Task: estimate the r²SCAN result for a substitutional aluminum impurity at the cobalt site (Al_Co) in C15 TiCo₂ (1 in 16).
Answer: energy of substitution -0.85 eV

Task: estimate the r²SCAN+D3(BJ) result for a substitutional antimony impurity at the tellurium site (Sb_Te) (site 3 of 3) in Hf₄S₄SeTe₃ (space group P1, #1) (1 in 6).
Answer: energy of substitution 1.49 eV

Task: estimate the r²SCAN+rVV10 result for N substituting for S (site 4 of 4) in ZrMoS4 (space group P-3m1) (1 in 32).
Answer: energy of substitution 2.31 eV

Q: What does HSE give for a substitutional arsenic impurity at the zinc site (As_Zn) in ZnN₆ (space group C2, #5) (1 in 4)?
A: The energy of substitution is 3.31 eV.

Task: estimate the SevenNet-0+D3(BJ) (machine-learned potential) result for Bi substituting for Ca in CaMgSc4O8 (space group R3m) (1 in 4).
Answer: energy of substitution 5.39 eV

Task: estimate the TM result for a substitutional lead impurity at the indium site (Pb_In) in Ni₂AuIn₂ (space group P4/mbm, #127) (1 in 12) (remark: doubtful: it includes the strain energy of another functional's geometry).
Answer: energy of substitution 0.68 eV

Task: estimate the HSE result for a substitutional magnesium impurity at the zinc site (Mg_Zn) in Ru₂ZnAl₃ (space group P4/mmm, #123) (1 in 4).
Answer: energy of substitution 0.37 eV

Task: estimate the GGA-PBEsol result for a substitutional sodium impurity at the molybdenum site (Na_Mo) in WC-type MoN (space group P6̄m2, #187) (1 in 27) (remark: doubtful).
Answer: energy of substitution -0.23 eV

Task: estimate the MACE-MPA-0 (machine-learned potential) result for a substitutional hafnium impurity at the ruthenium site (Hf_Ru) in CsCl-type RuSi (space group Pm3̄m, #221) (1 in 16).
Answer: energy of substitution 1.50 eV

Q: What does HSE give for a substitutional phosphorus impurity at the selenium site (P_Se) (site 1 of 3) in ordered CdSe₀.₇₅Te₀.₂₅ (space group Pc, #7) (1 in 12) (remark: doubtful: it includes the strain energy of another functional's geometry)?
A: The energy of substitution is 2.57 eV.

Task: estimate the r²SCAN+D4 result for a substitutional sulfur impurity at the phosphorus site (S_P) in Ga₆N₃P₂As (space group C222, #21) (1 in 4) (remark: doubtful: it includes the strain energy of another functional's geometry).
Answer: energy of substitution 0.20 eV

Q: What does r²SCAN give for Mo substituting for V (13-fold site) in V2P (space group Pnma) (1 in 16)?
A: The energy of substitution is 0.71 eV.

Task: estimate the GGA-PBEsol result for a substitutional lead impurity at the indium site (Pb_In) in InS (space group Pnnm, #58) (1 in 16) (remark: doubtful).
Answer: energy of substitution 0.73 eV

Q: What does PET-OMat-S (machine-learned potential) give for a substitutional copper impurity at the zinc site (Cu_Zn) (site 3 of 4) in ordered ZnS₀.₅Se₀.₅ (space group Pmc2₁, #26) (1 in 16)?
A: The energy of substitution is 1.34 eV.

Task: estimate the r²SCAN result for S substituting for Te in wurtzite CdTe (space group P63mc) (1 in 18).
Answer: energy of substitution -0.30 eV

Task: estimate the GGA-PBEsol result for a substitutional chromium impurity at the manganese site (Cr_Mn) in MnFeSn₄ (space group I422, #97) (1 in 4).
Answer: energy of substitution 0.34 eV

Q: What does SevenNet-l3i5 (machine-learned potential) give for a substitutional cadmium impurity at the lead site (Cd_Pb) (8-fold site) in Th₅Pb₄ (space group P6₃/mcm, #193) (1 in 16)?
A: The energy of substitution is 0.42 eV.

Task: estimate the r²SCAN+D3(BJ) result for a substitutional chlorine impurity at the sulfur site (Cl_S) (site 3 of 3) in a sheet of ordered PtS₁.₅Se₀.₅ (1 in 18).
Answer: energy of substitution 0.77 eV

Q: What does SG4 give for a substitutional nitrogen impurity at the selenium site (N_Se) in rock-salt PbSe (space group Fm3̄m, #225) (1 in 16) (remark: doubtful: it includes the strain energy of another functional's geometry)?
A: The energy of substitution is 3.65 eV.

Task: estimate the TM result for a substitutional selenium impurity at the sulfur site (Se_S) (site 2 of 6) in AgP₂BiS₆ (space group P1̄, #2) (1 in 24) (remark: doubtful: it includes the strain energy of another functional's geometry).
Answer: energy of substitution 0.29 eV

Q: What does BEEF-vdW give for a substitutional carbon impurity at the nitrogen site (C_N) (next to 6 Nb) in HfTa₂Nb₃N₆ (space group P6̄m2, #187) (1 in 24) (remark: doubtful: it includes the strain energy of another functional's geometry)?
A: The energy of substitution is 0.85 eV.

Task: estimate the PET-OMat-S (machine-learned potential) result for a substitutional tellurium impurity at the sulfur site (Te_S) (site 1 of 2) in GaPO₂S₂ (space group P1, #1) (1 in 12).
Answer: energy of substitution 1.02 eV

Q: What does r²SCAN give for a substitutional cobalt impurity at the nickel site (Co_Ni) in ZrNi₂In₅ (space group C2/m, #12) (1 in 8)?
A: The energy of substitution is 0.81 eV.

Task: estimate the r²SCAN result for As substituting for S in PtRh2S4 (space group I41/amd) (1 in 16).
Answer: energy of substitution 0.49 eV